## SiH/Pt(111), surface cell area 1.29 nm²
RPBE//rev-vdW-DF2 results
remark: the surface itself rearranges; may be far too high, as forms that rebuild the surface were set aside
mean formation energy per adsorbate at 7.8 per nm², against SiH4(g) and H2(g): -1.44 eV

## overlayer of CH on Si-terminated C49-TiSi2(021) (a < c < b setting), surface cell area 1.36 nm²
rev-vdW-DF2 results
remark: not checked against measurements; the surface itself rearranges
mean formation energy per adsorbate at 9.6 per nm², against CH4(g) and H2(g): 1.38 eV
mean formation energy per adsorbate at 11.1 per nm², against CH4(g) and H2(g): 1.46 eV
mean formation energy per adsorbate at 11.8 per nm², against CH4(g) and H2(g): 1.53 eV

## adlayer of dmpd on Ru(10-15), 1.69 nm² cell, dmpd: 2,4-dimethylpentadienyl
r²SCAN+rVV10//rev-vdW-DF2 results
remark: not checked against measurements; a forced packing, past saturation
mean formation energy per adsorbate at 3.0 per nm², against CH4(g) and H2(g): 5.49 eV

## adlayer of CH3C on the Al-terminated (110) surface of Al3Ta, surface cell area 1.4 nm²
optB88-vdW//rev-vdW-DF2 results
remark: not checked against measurements; the surface itself rearranges
mean formation energy per adsorbate at 7.2 per nm², against CH4(g) and H2(g): 2.27 eV
mean formation energy per adsorbate at 12.9 per nm², against CH4(g) and H2(g): 3.20 eV

## CN(ads) layer on hex-MoSi2(10-11) (Si-term.), surface cell area 1.07 nm²
rev-vdW-DF2 results
remark: not checked against measurements; the surface itself rearranges; at best metastable in rev-vdW-DF2; lies above a mixture of thinner and denser layers in rev-vdW-DF2; may be far too high, as forms that rebuild the surface were set aside
E_f/adsorbate (mean) at 9.4 per nm², gas references CH4, NH3 and H2: 2.57 eV
E_f/adsorbate (mean) at 11.2 per nm², gas references CH4, NH3 and H2: 2.66 eV

## SiCl/Mo(111), surface cell area 1.2 nm²
r²SCAN+rVV10//rev-vdW-DF2 results
E_f/adsorbate (mean) at 0.8 per nm², gas references SiH4, HCl and H2: -2.91 eV
E_f/adsorbate (mean) at 5.8 per nm², gas references SiH4, HCl and H2: -3.28 eV
E_f/adsorbate (mean) at 6.7 per nm², gas references SiH4, HCl and H2: -3.09 eV
E_f/adsorbate (mean) at 7.5 per nm², gas references SiH4, HCl and H2: -2.96 eV
E_f/adsorbate (mean) at 10.0 per nm², gas references SiH4, HCl and H2: -2.53 eV
E_f/adsorbate (mean) at 10.8 per nm², gas references SiH4, HCl and H2: -2.41 eV

## an adlayer of atomic Br on Al-terminated γ-TiAl(110), 1.37 nm² cell
r²SCAN+rVV10//rev-vdW-DF2 results
remark: not checked against measurements; the surface itself rearranges; at best metastable in rev-vdW-DF2; may be far too high, as forms that rebuild the surface were set aside; the slab's lower magnetic state isn't used
integral formation energy per adsorbate at 9.5 nm⁻², referred to gaseous Br2: -1.94 eV

## an adlayer of IrCp on Si-terminated IrSi(011) (axes b < a < c), 1.57 nm² cell
optB88-vdW//rev-vdW-DF2 results
remark: not checked against measurements
integral formation energy per adsorbate at 0.6 nm⁻², Ir(s)/CH4(g)/H2(g) references: 4.86 eV
integral formation energy per adsorbate at 1.3 nm⁻², Ir(s)/CH4(g)/H2(g) references: 4.83 eV
integral formation energy per adsorbate at 1.9 nm⁻², Ir(s)/CH4(g)/H2(g) references: 4.78 eV
integral formation energy per adsorbate at 2.5 nm⁻², Ir(s)/CH4(g)/H2(g) references: 4.72 eV
integral formation energy per adsorbate at 3.2 nm⁻², Ir(s)/CH4(g)/H2(g) references: 5.05 eV
integral formation energy per adsorbate at 3.8 nm⁻², Ir(s)/CH4(g)/H2(g) references: 5.39 eV

## Si-terminated RhSi(011) surface (MnP type, axes b < a < c) with adsorbed O atoms, surface cell area 1.58 nm²
optB88-vdW//rev-vdW-DF2 results
remark: not checked against measurements; the surface itself rearranges; lies above a mixture of thinner and denser layers in rev-vdW-DF2
integral formation energy per adsorbate at 5.1 nm⁻², referred to gaseous O2: -2.48 eV
integral formation energy per adsorbate at 7.6 nm⁻², referred to gaseous O2: -2.70 eV

## adlayer of NH2 on the Si-terminated (111) surface of CoSi2, surface cell area 1.12 nm²
RPBE//rev-vdW-DF2 results
remark: not checked against measurements; the surface itself rearranges; at best metastable in rev-vdW-DF2
mean formation energy per adsorbate at 13.5 per nm², against NH3(g) and H2(g): 0.24 eV

## CH/Rh(111), surface cell area 1.01 nm²
rev-vdW-DF2 results
mean formation energy per adsorbate at 1.0 per nm², against CH4(g) and H2(g): 0.59 eV
mean formation energy per adsorbate at 4.0 per nm², against CH4(g) and H2(g): 0.64 eV
mean formation energy per adsorbate at 6.0 per nm², against CH4(g) and H2(g): 0.68 eV
mean formation energy per adsorbate at 7.9 per nm², against CH4(g) and H2(g): 0.73 eV
mean formation energy per adsorbate at 9.9 per nm², against CH4(g) and H2(g): 0.86 eV
mean formation energy per adsorbate at 11.9 per nm², against CH4(g) and H2(g): 0.98 eV

## an adlayer of NH2 on Sc/Si-terminated ScSi(010) (axes c < a < b), 1.16 nm² cell
optB88-vdW//rev-vdW-DF2 results
remark: not checked against measurements; the surface itself rearranges; lies above a mixture of thinner and denser layers in rev-vdW-DF2
mean formation energy per adsorbate at 11.2 per nm², against NH3(g) and H2(g): -0.86 eV

## adlayer of atomic Si on Ni/Si-terminated NiSi(010) (axes b < a < c), surface cell area 1.16 nm²
rev-vdW-DF2 results
remark: not checked against measurements; lies above a mixture of thinner and denser layers in rev-vdW-DF2
mean formation energy per adsorbate at 10.4 per nm², against SiH4(g) and H2(g): -0.37 eV

## adlayer of CN on the Si-terminated (10-12) surface of NbSi2, surface cell area 1.53 nm²
RPBE//rev-vdW-DF2 results
remark: not checked against measurements; the surface itself rearranges; may be far too high, as forms that rebuild the surface were set aside
E_f/adsorbate (mean) at 12.4 per nm², gas references CH4, NH3 and H2: 3.05 eV

## HCOO/W(110), surface cell area 1.14 nm²
rev-vdW-DF2 results
remark: lies above a mixture of thinner and denser layers in rev-vdW-DF2
E_f/adsorbate (mean) at 2.6 per nm², gas references H2O, CH4 and H2: -0.21 eV
E_f/adsorbate (mean) at 3.5 per nm², gas references H2O, CH4 and H2: -0.13 eV
E_f/adsorbate (mean) at 5.3 per nm², gas references H2O, CH4 and H2: -0.19 eV

## atomic O adlayer on Ir(111), surface cell area 1.03 nm²
optB88-vdW//rev-vdW-DF2 results
integral formation energy per adsorbate at 1.0 nm⁻², referred to gaseous O2: -1.99 eV
integral formation energy per adsorbate at 3.9 nm⁻², referred to gaseous O2: -1.91 eV
integral formation energy per adsorbate at 5.8 nm⁻², referred to gaseous O2: -1.83 eV
integral formation energy per adsorbate at 7.8 nm⁻², referred to gaseous O2: -1.77 eV
integral formation energy per adsorbate at 9.7 nm⁻², referred to gaseous O2: -1.61 eV
integral formation energy per adsorbate at 11.6 nm⁻², referred to gaseous O2: -1.46 eV

## adlayer of CuCp on Al-terminated θ-CuAl2(001), surface cell area 1.46 nm²
rev-vdW-DF2 results
remark: not checked against measurements
integral formation energy per adsorbate at 4.8 nm⁻², Cu(s)/CH4(g)/H2(g) references: 5.84 eV
integral formation energy per adsorbate at 5.5 nm⁻², Cu(s)/CH4(g)/H2(g) references: 6.08 eV

## layer of N adatoms on the Si-terminated HfSi(210) surface (b < c < a setting), surface cell area 1.07 nm²
rev-vdW-DF2 results
remark: not checked against measurements; the surface itself rearranges; at best metastable in rev-vdW-DF2; lies above a mixture of thinner and denser layers in rev-vdW-DF2
integral formation energy per adsorbate at 12.2 nm⁻², referred to gaseous N2: -1.06 eV
integral formation energy per adsorbate at 13.1 nm⁻², referred to gaseous N2: -1.11 eV

## CH3C adlayer on the Si-terminated ZrSi2(021) surface (c < a < b), surface cell area 0.92 nm²
rev-vdW-DF2 results
remark: not checked against measurements; lies above a mixture of thinner and denser layers in rev-vdW-DF2
mean formation energy per adsorbate at 7.6 per nm², against CH4(g) and H2(g): 2.12 eV

## Al(CH3)/Co(0001), surface cell area 0.85 nm²
RPBE//rev-vdW-DF2 results
remark: not checked against measurements
integral formation energy per adsorbate at 9.4 nm⁻², Al(s)/CH4(g)/H2(g) references: 0.22 eV
integral formation energy per adsorbate at 10.6 nm⁻², Al(s)/CH4(g)/H2(g) references: 0.40 eV

## an adlayer of CH3CH(CH3)O on Si-terminated TiSi(210) (axes b < c < a), 0.97 nm² cell
r²SCAN+rVV10//rev-vdW-DF2 results
remark: not checked against measurements
E_f/adsorbate (mean) at 1.0 per nm², gas references CH4, H2O and H2: 0.95 eV
E_f/adsorbate (mean) at 2.1 per nm², gas references CH4, H2O and H2: 0.89 eV
E_f/adsorbate (mean) at 3.1 per nm², gas references CH4, H2O and H2: 0.90 eV
E_f/adsorbate (mean) at 4.1 per nm², gas references CH4, H2O and H2: 0.91 eV
E_f/adsorbate (mean) at 5.1 per nm², gas references CH4, H2O and H2: 1.21 eV

## adlayer of CH3CH(CH2)CH3 on the Al-terminated (100) surface of RuAl, surface cell area 1.07 nm²
rev-vdW-DF2 results
remark: not checked against measurements
mean formation energy per adsorbate at 0.9 per nm², against CH4(g) and H2(g): 1.83 eV
mean formation energy per adsorbate at 1.9 per nm², against CH4(g) and H2(g): 1.80 eV
mean formation energy per adsorbate at 2.8 per nm², against CH4(g) and H2(g): 1.75 eV
mean formation energy per adsorbate at 3.7 per nm², against CH4(g) and H2(g): 1.78 eV
mean formation energy per adsorbate at 4.7 per nm², against CH4(g) and H2(g): 2.06 eV
mean formation energy per adsorbate at 5.6 per nm², against CH4(g) and H2(g): 2.48 eV

## CN adsorbed on Hf/N-terminated HfN(100), surface cell area 1.03 nm²
RPBE//rev-vdW-DF2 results
remark: not checked against measurements
E_f/adsorbate (mean) at 8.8 per nm², gas references CH4, NH3 and H2: 2.65 eV
E_f/adsorbate (mean) at 11.7 per nm², gas references CH4, NH3 and H2: 3.28 eV

## atomic H adlayer on Cu(111), surface cell area 0.9 nm²
RPBE//rev-vdW-DF2 results
remark: at best metastable in rev-vdW-DF2
integral formation energy per adsorbate at 20.0 nm⁻², referred to gaseous H2: 0.18 eV
integral formation energy per adsorbate at 22.2 nm⁻², referred to gaseous H2: 0.29 eV

## atomic F adlayer on Si/Ti-terminated Ti5Si3(0001), surface cell area 1.44 nm²
RPBE//rev-vdW-DF2 results
remark: not checked against measurements; its magnetic state may differ from rev-vdW-DF2's; the program warned about an electronic state
integral formation energy per adsorbate at 0.7 nm⁻², referred to gaseous F2: -4.82 eV
integral formation energy per adsorbate at 2.1 nm⁻², referred to gaseous F2: -4.80 eV

## an adlayer of C2H5 on Ni(111), 0.85 nm² cell
optB88-vdW//rev-vdW-DF2 results
remark: not checked against measurements; a forced packing, past saturation
mean formation energy per adsorbate at 9.4 per nm², against CH4(g) and H2(g): 1.95 eV
mean formation energy per adsorbate at 10.6 per nm², against CH4(g) and H2(g): 2.28 eV

## adlayer of CH3CH(CH3)O on the Al-terminated (110) surface of Al3Ti, surface cell area 1.4 nm²
RPBE//rev-vdW-DF2 results
remark: not checked against measurements; the surface itself rearranges; at best metastable in rev-vdW-DF2; may be far too high, as forms that rebuild the surface were set aside
E_f/adsorbate (mean) at 7.1 per nm², gas references CH4, H2O and H2: 3.50 eV